First-principles data

crystal, symmetry, theory, result
La3Pt4Al2, C2/m, r²SCAN, nearest neighbours (Pt–Al) 2.54 Å; nearest neighbours (La–Pt) 2.97 Å
Sc2N, P63mc, r²SCAN, nearest neighbours (Sc–N) 2.21 Å
CaLaGe, P-62m, r²SCAN, nearest neighbours (Ca–Ge) 3.06 Å; nearest neighbours (La–Ge) 3.23 Å
Hf3Ta2Ga3, P63/mcm, r²SCAN, nearest neighbours (Ta–Ta) 2.72 Å; nearest neighbours (Hf–Ga) 2.73 Å
CeNp2Zr3N6, C2/m, r²SCAN, nearest neighbours (Zr–N) 2.29 Å; nearest neighbours (Np–N) 2.47 Å; nearest neighbours (Ce–N) 2.49 Å
C13H12AgN3S2, P-1, r²SCAN+rVV10, nearest neighbours (C–H) 1.08 Å; nearest neighbours (C–N) 1.17 Å; nearest neighbours (C–C) 1.38 Å; nearest neighbours (C–S) 1.65 Å; nearest neighbours (Ag–N) 2.35 Å
K2ReN3, Cmcm, r²SCAN, nearest neighbours (Re–N) 1.75 Å; nearest neighbours (K–N) 2.73 Å
Nb6C5, P3112, r²SCAN, nearest neighbours (Nb–C) 2.10 Å
SrPt3Ge2, C2/m, r²SCAN, nearest neighbours (Pt–Ge) 2.46 Å; nearest neighbours (Sr–Pt) 3.24 Å
Ra2ThS6, P42/nmc, r²SCAN+rVV10, nearest neighbours (S–S) 2.09 Å; nearest neighbours (Th–S) 2.81 Å; nearest neighbours (Ra–S) 3.33 Å
Ba3LaZnWReO12, R3m, r²SCAN, nearest neighbours (Re–O) 1.82 Å; nearest neighbours (W–O) 1.85 Å; nearest neighbours (Zn–O) 2.09 Å; nearest neighbours (La–O) 2.55 Å; nearest neighbours (Ba–O) 2.73 Å
MgZr4Cu, P4/mmm, r²SCAN, nearest neighbours (Zr–Cu) 2.84 Å; nearest neighbours (Zr–Zr) 3.14 Å; nearest neighbours (Mg–Mg) 3.17 Å
SrCdAsH, P63mc, r²SCAN, nearest neighbours (Cd–H) 1.88 Å; nearest neighbours (Sr–H) 2.65 Å; nearest neighbours (Cd–As) 2.69 Å
Cs2CrH4F10, P21/c, r²SCAN+U, nearest neighbours (H–F) 0.96 Å; nearest neighbours (Cr–F) 1.79 Å; nearest neighbours (Cs–F) 3.08 Å
Sc4CoNi2Pd, R-3m, r²SCAN, nearest neighbours (Sc–Ni) 2.69 Å; nearest neighbours (Sc–Co) 2.70 Å; nearest neighbours (Sc–Pd) 2.79 Å
CaLa3Au4, I4/mmm, r²SCAN, nearest neighbours (La–Au) 3.19 Å; nearest neighbours (Ca–Au) 3.23 Å
La2Rh4CuSn3, P-4m2, r²SCAN, nearest neighbours (Rh–Sn) 2.60 Å; nearest neighbours (Rh–Cu) 2.62 Å; nearest neighbours (La–Rh) 3.31 Å
Mg14ZrSn, P-6m2, r²SCAN, nearest neighbours (Mg–Mg) 3.10 Å; nearest neighbours (Mg–Zr) 3.12 Å; nearest neighbours (Mg–Sn) 3.13 Å
Ni2PtSi, I4/mcm, r²SCAN, nearest neighbours (Ni–Si) 2.30 Å; nearest neighbours (Pt–Si) 2.53 Å
Ba2BiAlS5, Cmc21, r²SCAN+rVV10, nearest neighbours (Al–S) 2.21 Å; nearest neighbours (Bi–S) 2.59 Å; nearest neighbours (Ba–S) 3.12 Å
CaCo2P2, P-3m1, r²SCAN, nearest neighbours (Co–P) 2.16 Å; nearest neighbours (Ca–P) 2.89 Å
Na3Pu2SbTe6, C2/m, r²SCAN+rVV10, nearest neighbours (Sb–Te) 3.08 Å; nearest neighbours (Pu–Te) 3.14 Å; nearest neighbours (Na–Te) 3.20 Å
manganese titanate, P-1, r²SCAN+U, nearest neighbours (Ti–O) 1.84 Å; nearest neighbours (Mn–O) 2.07 Å
PbFe3O(PO4)3, P21/m, r²SCAN+U, nearest neighbours (P–O) 1.51 Å; nearest neighbours (Fe–O) 1.87 Å; nearest neighbours (Pb–O) 2.54 Å
LiAgSn2Cl6, R3, r²SCAN+rVV10, nearest neighbours (Li–Cl) 2.50 Å; nearest neighbours (Ag–Cl) 2.60 Å; nearest neighbours (Sn–Cl) 2.64 Å
Tl3Cu2MgF9, Pmm2, r²SCAN+U, nearest neighbours (Cu–F) 1.95 Å; nearest neighbours (Mg–F) 2.01 Å; nearest neighbours (Tl–F) 2.80 Å
Ti2Sb, I4/mmm, r²SCAN, nearest neighbours (Ti–Sb) 2.88 Å; nearest neighbours (Ti–Ti) 2.88 Å
Pr3Si2, P4/mbm, r²SCAN, nearest neighbours (Si–Si) 2.44 Å; nearest neighbours (Pr–Si) 3.19 Å
Sc2Ti4Ge3C3, C2/c, r²SCAN, nearest neighbours (Ti–C) 2.11 Å; nearest neighbours (Sc–C) 2.28 Å; nearest neighbours (Ti–Ge) 2.76 Å
ZnCo3(P2O7)2, P21/c, r²SCAN+U, nearest neighbours (P–O) 1.50 Å; nearest neighbours (Co–O) 2.03 Å; nearest neighbours (Zn–O) 2.09 Å
Cs2VF6, Cmcm, r²SCAN+U, nearest neighbours (V–F) 1.78 Å; nearest neighbours (Cs–F) 3.09 Å
CaFe4Sn6, Fmm2, r²SCAN, nearest neighbours (Fe–Fe) 2.47 Å; nearest neighbours (Fe–Sn) 2.57 Å; nearest neighbours (Ca–Sn) 3.28 Å